Simulation summary

DD-r²SCAN + one-dimensional multiphonon theory with HSE06 coupling gives P incorporated on the Se sublattice in ZnSe (zinc selenide) (M_tot = 0 μ_B at q = +1, M_tot = 1 μ_B at q = 0) (remark: one vibration describes it poorly; from an extrapolated curve; such values missed their lab check badly, and real capture can be far faster) a direct NMP hole capture cross section, 300 K, charge state 0 of 2.9e-18 cm². rev-vdW-DF2 predicts that the reaction Ir(CH2CHCH2)(CO)3(g) + 6 N2O(g) → Ir(s) + 3 CO2(g) + 3 CO(g) + 5/2 H2(g) + 6 N2(g) (remark: this method missed its lab check, putting depositions too far uphill) has a ΔE_rxn (electronic) of -11.71 eV, a reaction free energy ΔG(T = 200 °C, p_i = 1 bar for each gas) of -17.42 eV, a reaction free energy ΔG(T = 300 °C, p_i = 1 bar for each gas) of -18.43 eV and a reaction free energy ΔG(T = 400 °C, p_i = 1 bar for each gas) of -19.45 eV. detailed balance with unit sticking on RPBE//rev-vdW-DF2 predicts that adsorbed SiH₃N(CH₃)₂ on Si/Ti-terminated Ti₅Si₃(0001) (remark: the same calculation in rev-vdW-DF2 missed its lab check on binding energies; the program warned about an electronic state) has a log10(k_des/s⁻¹) at 200 °C of 0.5, a log10(k_des/s⁻¹) at 300 °C of 3.8 and a log10(k_des/s⁻¹) at 400 °C of 6.0. r²SCAN+rVV10 predicts that the etch step (*Ge)3Ge(OH) + H2O(g) → (*Ge)2Ge(OH)2 + *GeH (H2O breaking the Ge-Ge back bond) on Ge(111) with a single hydrogen atom chemisorbed on each first-layer germanium atom (1.25 nm² surface cell) has a difference in outward supercell dipole between the transition state and the starting surface (TS minus surface) of 0.04 e Å, a Hirshfeld atomic charge q(O) of the reacting atom at the TS of -0.20 e, a Hirshfeld atomic charge q(H) of the reacting atom at the TS of 0.01 e and an out-of-plane dipole change per cell with the reaction products still adsorbed (relative to the surface before reaction, positive outwards) of -0.03 e Å. HSE06 gives B on the N site in h-boron nitride (space group P6₃/mmc) (M_tot = 1 μ_B at q = +1, M_tot = 0 μ_B at q = 0) (remark: such energies were too low in their lab check) a vertical photoluminescence energy for electron capture at charge +1 of 3.58 eV and a vertical valence-band-to-defect transition energy, initial charge +1 of 1.96 eV. PBE0-D3(BJ)/SMD//B3LYP-D4 predicts that aqueous-phase oxidation of the Ge-Ge bond of GeH₂(OH)-GeH₃ (Ge cluster model) by H₂O₂ + HF (1 mol dm⁻³ preassociated etchant, 3 further water molecules treated explicitly, oxidation in more than one elementary step) (remark: this method missed its lab check; ωB97M-V's barriers for Ge and SiGe are far above those from measured etch rates) has a Gibbs free energy of activation ΔG‡ at 25 °C for the greatest climb from the reactants or any previously reached minimum of 109.6 kJ/mol and a log₁₀(k_TST/s⁻¹) per bond (25 °C, [preassociated etchant] = 1 M) of -6.4. harmonic transition-state theory on rev-vdW-DF2 predicts that *HCN → *CH + *N on NiAl(100) (Al-terminated) (remark: this method missed its lab check on barriers) has a log10 of the forward rate constant in s⁻¹ at 200 °C of -0.7, a log10 of the forward rate constant in s⁻¹ at 300 °C of 1.8, a log10 of the forward rate constant in s⁻¹ at 400 °C of 3.5, a log₁₀(k_−1/s⁻¹), reverse step, per site with θ = 1 for each reacting adsorbate, T = 300 °C of -5.9 and a log10 of the reaction probability per incident gas molecule at 300 °C of 0.0. r²SCAN ΔSCF gives a Ga atom (neighbours O at 1.93, 1.94, 1.98 and 1.99 Å; H at 1.58 Å; nearest metal Ga at 2.85 Å; 1.58 Å from the defect) at interstitial H (charge -1; as H on metal; nearest metals Ga at 1.6 Å, Ga at 2.1 Å, In at 2.9 Å, Ga at 3.0 Å and Ga at 3.0 Å) in amorphous indium-gallium oxide (1:5 In:Ga) (remark: not checked against measurements; a learned potential made the glass; usually not the lowest form at this charge; without the cell's charged background, about 0.2 eV higher per unit of positive charge) a XPS chemical shift ΔE_b of the Ga 2p level relative to its mean in the defect-free film of -0.60 eV. optB86b-vdW predicts that 6-layer WSe₂ with AbA CaC AbA CaC AbA BcB stacking (atomic planes listed from the bottom, A/B/C for anions and a/b/c for cations) (remark: not checked against measurements) has an E_VBM − E_vac (top side) of -5.109 eV and a CBM energy referenced to the top-surface vacuum level of -4.048 eV. RPBE on rescaled r²SCAN geometries predicts that Cl trapped at a vacancy of N in Nb4N3 (space group I4/mmm) (the lowest of the inequivalent N sites, Cl next to 6 Nb and 8 N) (remark: not checked against measurements; includes the vacancy's move to another kind of site) has a vacancy trapping energy of interstitial chlorine neglecting zero-point energy (positive when trapping is favorable) of 0.83 eV and an energy released when the vacancy captures an interstitial Cl atom (positive if exothermic, with r²SCAN zero-point correction) of 0.82 eV. HSE06 gives substitutional Cr in diamond (carbon) (charge 0, spin 1, about Td symmetry, nucleus: C with 4 C at 1.50 to 1.56 Å, 2.57 Å from the atom with the most spin, mean of 12 alike) a smallest-magnitude principal value of the ¹³C hyperfine tensor of 11.7 MHz, a principal ¹³C hyperfine coupling constant of intermediate magnitude of 11.7 MHz, a principal ¹³C hyperfine coupling constant of largest magnitude of 16.5 MHz and a core spin-polarisation contribution to the ¹³C Fermi contact term of -0.69 MHz. r2SCAN predicts that a Ga vacancy near the interface of SiO₂ on the polar faces of GaN (3.3 Å deep in GaN from interface 1, the Ga-polar (0001) face of GaN in contact with SiO₂, 4-fold N coordinated) (remark: one site in one model; a broken-symmetry spin state; the same calculation in HSE06 missed its lab check) has a disproportionation energy U_eff for 2 D^q → D^(q+1) + D^(q−1), q = 0 of 0.62 eV. r²SCAN+rVV10 gives the band of the torsion of OH bonded to Si (one mode per cell) at the reacting site after the step Mg-O-H* + HfCl4 → Mg-O-HfCl3* + HCl (earlier: MgCp2 binds at O-H and loses Cp as CpH, then H2O replaces the grafted group's Cp with OH, releasing CpH) on α-cristobalite SiO₂(101) slab bearing 4.9 single silanols (≡Si-OH) per square nanometer of surface (cell area 1.6 nm²) (remark: not checked against measurements; the product may have lower forms; less sure, as it couples to atoms that were held) an out-of-plane IR intensity per cell of 0.1 km/mol. ωB97M-V/C-PCM//B3LYP-D4 predicts that acidic Si–O hydrolysis (cluster: SiF₃-OSiH₃, model for: SiO₂, etchant: aq. H₃O⁺) (1 explicit waters beyond the reactants, c(etchant) = 1 mol/L, associative) (remark: this method missed its lab check; with so few waters the separated reactants lie too high, so the etchant seems too reactive) has a Gibbs free energy of association of the separated reactants into the reactant complex at 25 °C of 39.3 kJ/mol, a relative Gibbs energy of TS1 (Si-O formation, 25 °C, separated reactants taken as zero) of 87.8 kJ/mol, a free energy of intermediate 1 (adduct) at 25 °C with respect to the separated reactants of 85.2 kJ/mol, a Gibbs free energy change from the isolated reactants to the second transition state (involving 2 H transfers) at 25 °C of 107.7 kJ/mol and a relative free energy of the product complex (PC) at 25 °C, with the sum of the isolated reactants set to zero of 63.2 kJ/mol. HSE06 on r²SCAN geometries gives an O atom (bonded to 2 In and 1 Ga at 1.80 to 2.17 Å) in amorphous In-Ga oxide (In:Ga = 1:1) (defect-free, quenched sample 5) (remark: such values missed their lab check; a learned potential made the glass) a ¹⁷O QCC (C_Q) of 4.59 MHz. r²SCAN on HSE06 geometries predicts that Al on Hf's site next to Ti on Hf's site in HfZrO4 (space group Pc) (polar orthorhombic phase, Hf and Zr in alternate (001) planes, charge 0, spin 1/2, about C1 symmetry, nucleus: Zr with 7 O at 2.01 to 2.28 Å, 2.25 Å from the atom with the most spin) (remark: a lower, rearranged state exists; the isotropic part is numerically unsure by about 3 MHz; the isotropic part lacks core polarization; in a test radical the isotropic part was over 25% off the all-electron value) has a ⁹¹Zr isotropic hyperfine coupling constant of 4.83 MHz. HSE06 predicts that a defect pair of Hf incorporated on the Al sublattice and a N vacancy in AlN (aluminum nitride) (charge 0, spin 1, about Cs symmetry, nucleus: N with 4 Al at 1.87 to 1.92 Å, 3.63 Å from the atom with the most spin, mean of 2 alike) has a smallest-magnitude principal value of the ¹⁴N hyperfine tensor of 7.97 MHz, an intermediate-magnitude principal value of the ¹⁴N hyperfine tensor of 8.00 MHz, a principal ¹⁴N hyperfine coupling constant of largest magnitude of 11.7 MHz and a core-polarization contribution to the ¹⁴N isotropic hyperfine coupling constant of -1.01 MHz. rev-vdW-DF2 gives the S in-diffusion saddle point at the (0001)-oriented Ti surface (between the most stable absorbed states of S at depths ≤ 2.15 Å and 2.15–4.3 Å, at 1.9 atoms/nm²) (remark: magnetic, but relaxed without spin) a S height above the topmost atoms of the clean surface of -2.16 Å, a shortest S–Ti distance of 2.26 Å and a Bader charge on S of -1.62 e. B3LYP-D4/C-PCM gives the second intermediate in the aqueous cleavage of the Ge-Ge bond of Ge(OH)2F-GeH3 (a cluster model of germanium) by OH⁻ (3 further explicit waters, etchant at 1 mol/L, associative path; at this point: with the bond broken and a new group on the center) a Ge-Ge bond distance (bond to the leaving group) of 4.239 Å. r²SCAN+rVV10 predicts that the etch step HF(g) → F (on 1 Hf) + H (on 1 O), with the surface's H-O formed, and O-H parted (HF splitting its H-F bond, starting over Hf and O) on hydroxylated monoclinic HfO₂(1̄11) with 2.3×10¹⁴ terminal and 2.3×10¹⁴ bridging OH/cm² (1.31 nm² surface cell) (remark: not checked against measurements; no saddle was found) has an activation energy from the initial state of 0.00 eV. r²SCAN+rVV10 gives the reaction Si-O + CH3OH → Si-OCH3 + H-O of one molecule with one Si-O bond in Zn₂SiO₄ in non-crystalline form (product, representative 1.66 Å bond, attacked Si with 4 O neighbours, leaving O with 2 Si + 1 Zn neighbours at 120° and 121° to the bond) (remark: a learned potential made the glass; other bonds change too) a Si(attacked)–O(leaving) distance of 2.74 Å, an internuclear distance r between the attacked silicon and the oxygen of the attacking molecule of 1.64 Å, a r(O_mol···H_transferred) of 3.18 Å and a r(leaving O···transferred H) of 0.98 Å. r²SCAN on HSE06 geometries predicts that Mn on Si's site in 3C-SiC (space group F-43m) (3C polytype, charge -1, spin 2, about Cs symmetry, nucleus: Si with 4 C at 1.86 to 1.90 Å, 3.07 Å from the atom with the most spin, mean of 4 alike, the higher in isotropic coupling's size of 2 such) (remark: the isotropic part lacks core polarization) has an isotropic part of the ²⁹Si hyperfine tensor of -8.53 MHz and a ²⁹Si dipolar hyperfine coupling T (A∥ = a_iso + 2T) of -0.54 MHz. HSE06 predicts that Pt incorporated on the Ga sublattice in GaP (gallium phosphide) (global-minimum configuration found for each charge state) (remark: the spin is unsure; not checked against measurements) has a (0/-1) charge transition level above the VBM at -1.5% hydrostatic volume change of 0.901 eV, a (0/-1) charge transition level above the VBM at +1.5% hydrostatic volume change of 0.931 eV, an ε(0/-1) − E_VBM at -2% (001) biaxial strain, lowest-energy orientation of 0.647 eV, an ε(0/-1) − E_VBM at +2% (001) biaxial strain, lowest-energy orientation of 0.506 eV, a defect level E(0/-1) − E_v in the most stable orientation, uniaxially stressed along [110] to -1% strain of 0.807 eV and a defect level E(0/-1) − E_v in the most stable orientation, uniaxially stressed along [110] to +1% strain of 0.814 eV. LAK on r²SCAN geometries predicts that an O atom (bonded to 3 Ga; 3.09 Å from the defect) at an O vacancy holding one H (charge +1; as H on metal; the missing O was bonded to 3 Ga; nearest metals Ga at 1.7 Å, Ga at 1.8 Å, Ga at 2.6 Å, Ga at 3.3 Å and Ga at 3.4 Å) in amorphous Ga-Zn oxide (Ga:Zn = 5:1) (remark: such values missed their lab check; a learned potential made the glass; includes a lasting rearrangement of the glass) has a ¹⁷O QCC (C_Q) of 5.46 MHz.